First-principles data

According to ωB97X-D3(BJ), gaseous CaH2 (name: calcium dihydride) has a Ca partial atomic charge (Hirshfeld) of 0.69 e and a Hirshfeld charge q(H) per atom of -0.34 e. At the ωB97X-D3(BJ) level, gaseous CaS⁻ (doublet, anion of: calcium monosulfide) shows a Ca partial atomic charge (Hirshfeld) of -0.06 e, a S partial atomic charge (Hirshfeld) of -0.94 e, a Hirshfeld ρ_s(Ca) of 0.94 and a Hirshfeld ρ_s(S) of 0.06.